{"formula": "2H-WS2 (space group P63/mmc) with Cl replacing 1.56% of the S atoms (5.7×10²⁰ cm⁻³)", "case": "no SOC, bulk layered, periodic neutral dopants at the undoped r2SCAN+rVV10 lattice constants, m site", "xc": "TASK on r2SCAN+rVV10 geometries", "remark": "not checked against measurements; another form is close in energy, and other methods may prefer it", "energy of the conduction valley at 0.25 along K→H above the CBM, undoped host [eV]": 0.022, "doped-minus-undoped energy of the conduction valley at 0.25 of the way from K to H relative to the conduction band edge [eV]": 0.055}
{"formula": "substitutionally doped 2H-WSe2 (P63/mmc, O on Se, site fraction 6.25%, N_O = 2.0×10²¹ cm⁻³)", "case": "non-SOC calculation, bulk layered phase, ordered array of charge-neutral dopants, undoped lattice constants from r2SCAN+rVV10", "xc": "HSE06 on r2SCAN+rVV10 geometries", "remark": "not checked against measurements", "energy of the conduction valley at 0.25 along K→H above the CBM, undoped host [eV]": 0.260, "doped-minus-undoped energy of the conduction valley at 0.25 of the way from K to H relative to the conduction band edge [eV]": -0.296, "E_VBM − E_v(K) in the undoped host [eV]": 0.192, "doped-minus-undoped depth of the valence valley at K below the valence band edge [eV]": 0.224}